Calculated properties

Formula	Symmetry	System	Method	Remark	Result
In3Co	No. 136	r²SCAN geometry	PBEsol	-	ballistic conductance per unit area across the (001) plane 0.206 ×10¹⁵ S/m²; ballistic conductance per unit area across the (100) plane 0.176 ×10¹⁵ S/m²; ballistic conductance per unit area across the (110) plane 0.167 ×10¹⁵ S/m²; ballistic conductance per unit area across the (101) plane 0.184 ×10¹⁵ S/m²; ballistic conductance per unit area across the (111) plane 0.181 ×10¹⁵ S/m²
polar orthorhombic (Pca21) Hf0.5Zr0.5O2 with Be on 3.12% of the cation sites and compensating vacancies on 1.56% of the O sites	-	stress-free, one quasi-random Zr16Hf15BeO63 cell, uniform polarization reversal with the polar and spacer layers swapping roles	r²SCAN+rVV10	not checked against measurements; another path to the same state is lower	ferroelectric switching energy barrier 108.1 meV per formula unit
amorphous SiOCN with 11% H (modelled as Si40O40N18C10H14)	-	one Cl2 molecule, at one cell's lowest site, centred 3.14 Å from the nearest atom of the undisturbed glass, closest contact Cl to H 2.40 Å, at rest	r²SCAN+rVV10	the glass is a bond-switching model; for the intact gas, which may also react with the glass	highest harmonic vibrational wavenumber of the guest in the rigid glass 430 cm^-1; 2nd highest harmonic normal-mode frequency of the gas species with the glass network fixed 140 cm^-1; 3rd highest harmonic eigenfrequency of the guest with the glass immobilised 130 cm^-1; harmonic wavenumber ν̃ of the 4th highest guest mode in a rigid glass matrix 90 cm^-1; harmonic wavenumber ν̃ of the 5th highest guest mode in a rigid glass matrix 60 cm^-1; harmonic wavenumber ν̃ of the 6th highest guest mode in a rigid glass matrix 40 cm^-1
amorphous SiO2 surface with Si-CH3 species at an areal density of 4.1 nm⁻²	-	I atom (in HfI3; bonded to Hf; one of 3 alike) of reacted HfI4 (split into HfI3 (on O) and I (on Si)), surface coverage 0.69 nm⁻²	r²SCAN+rVV10	one small patch, and a learned potential made the glass; other products may be lower	I-Hf bond distance 2.67 Å; height above the topmost non-hydrogen atom of the adsorbate-free surface 1.8 Å
gaseous GaC8H18NO in the saturated vapor over solid Ga2(C6H12NO)2(Me)4 (C6H12NO has SMILES CC([O-])=NC(C)(C)C)	-	molecular crystal, space group P-1, hypothetical packing copied from the Al analogue	r²SCAN+rVV10//rev-vdW-DF2	the same calculation in rev-vdW-DF2 missed its lab check on differences between like compounds; melting and decomposition are ignored; a free molecule has an imaginary mode	mole fraction in the saturated vapor at a total pressure of 1 Torr 1
4H polytype of SiC (P6₃mc) with germanium substituted for 2.08% of its silicon atoms (1.0×10²¹ dopants per cm³)	-	ordered neutral h-site dopants, 4 C neighbors, undoped-host lattice (r2SCAN), site sym. 3m, w/o SOC	LAK on r²SCAN geometries	not checked against measurements; another form is close in energy, and other methods may prefer it	energy shift of the top of the valence band on doping, with the cores of the host atoms lined up 0.006 eV; Bloch character retained by the valence band edge 99 %; Ge contribution to the valence band maximum 0.8 %; conduction-band shift ΔE_c relative to the undoped crystal, aligned at the host cores 0.017 eV; Bloch character retained by the conduction band edge 99 %; projection of the CBM state onto Ge 1.2 %
RuSi	Pm-3m	(210) surface, outer planes as cut: Ru/Si/Ru/Si at depths of 0.0/0.7/1.3/2.0 Å	RPBE//rev-vdW-DF2	not checked against measurements	work function Φ 4.14 eV
reaction Ru(EtCp)(dmpd)* + O* → Ru(EtCp)* + CH3C(CH2)CHC(CH2)(CH3)O* on Ru(10-15)	-	dmpd: 2,4-dimethylpentadienyl	RPBE//rev-vdW-DF2	the saddle is only one stage's, and another may be higher; a lower path, on which other bonds change too, may exist; the barrier may be far too high, as the path may not begin at the reactant's lowest pose; DFT didn't follow the whole path	activation energy relative to the separately adsorbed reactants 3.93 eV
isolated neutral N–Cr diatomic system	-	lowest electronic state located, positive if the negative end points away from Cr	scalar-relativistic r²SCAN	-	dipole moment μ at an interatomic distance of 0.8 Å -2.89 D; dipole moment μ at an interatomic distance of 0.9 Å -2.26 D; dipole moment μ at an interatomic distance of 1 Å -1.35 D; dipole moment μ at an interatomic distance of 1.1 Å -0.32 D; dipole moment μ at an interatomic distance of 1.2 Å 0.68 D; dipole moment μ at an interatomic distance of 1.3 Å 1.57 D
H-Si(100) surface (2×1, 1 H on each dimer atom)	-	etch step (*Si)2(*SiH)CF + HF(g) → (*Si)(*SiH)CHF + *SiF (HF breaking the C-Si back bond; C in place of the reacting Si atom), 1.18 nm² surface cell	transition-state theory on RPBE//r²SCAN+rVV10	r2SCAN+rVV10 missed its lab check on barriers	base-10 logarithm of the reaction rate in s⁻¹ per unoccupied site, starting from the gaseous reactant at 1 Torr and 25 °C -24.2; base-10 logarithm of the reaction rate in s⁻¹ per unoccupied site, starting from the gaseous reactant at 1 Torr and 250 °C -12.5; base-10 logarithm of the reaction rate in s⁻¹ per unoccupied site, starting from the gaseous reactant at 1 Torr and 600 °C -6.2
gas-phase electron-impact dissociative ionization MoOBr4 + e⁻ → Br⁺ + MoOBr3 + 2e⁻	-	-	PBE0-D3(BJ)//ωB97X-D3(BJ)	not checked against measurements	minimum energy thermochemically required for the reaction at 0 K 13.14 eV
electron-attachment-induced cleavage of vapor-phase TaCl5(AsH3) into neutral TaCl4(AsH3) and the atomic chlorine anion	-	-	PBE0-D3(BJ)//ωB97X-D3(BJ)	not checked against measurements	minimum energy thermochemically required for the reaction at 0 K 0.15 eV
Si vacancy close to the SiO2/strained Si0.75Ge0.25(001) interface (in-plane lattice constant of Si)	-	3.3 angstroms inside the Si0.75Ge0.25 from interface 2, at a site with 1 Ge and 3 Si bonds	HSE06	one site in one model; the defect moves or rebonds away from this site	total spin moment in charge state -1 1 μB; d(Si–Si), shortest across the vacancy in the -1 charge state 2.35 Å; max. Hirshfeld spin per atom (Si, q = -1) 0.34 μB
dangling bond on a Ga atom back-bonded to two As and one O, near the interface between Al2O3 and In0.5Ga0.5As(001) terminated by cations	-	0.4 Å into the In0.5Ga0.5As from interface 1, the upper cation-terminated (001) face of In0.5Ga0.5As against Al2O3, Fermi level at the VBM of In0.5Ga0.5As, against H2 molecules	HSE06	one site in one model; not checked against measurements	E_f from the H-passivated site, q = +1 -0.05 eV; E_f from the H-passivated site, q = 0 0.80 eV; E_f from the H-passivated site, q = -1 1.74 eV
gas-phase reaction [Ba(OEt)2]2 → 2 Ba(OEt)2	-	-	PBE0-D3(BJ)	not checked against measurements	ΔH_298K of dissociation 196.1 kJ mol⁻¹; entropy change of the reaction at 298 K and 1 bar 211 J/(mol K)
slab model of the monoclinic Hf0.5Zr0.5O2 (-111) surface (P21/c, free-standing, 6 cation layers)	-	Hf and Zr in alternate planes, bare, doped with 1 La for Hf and 1 interstitial H per 44 Å² cell, dopants in the second cation layer	r²SCAN on r²SCAN+rVV10 geometries	not checked against measurements	ΔE_sol (host + hexagonal La2O3 + H2O → doped host + monoclinic HfO2) 0.887 eV per La; doping-induced change in the vacuum level difference (dopant-side surface minus opposite surface) 0.59 eV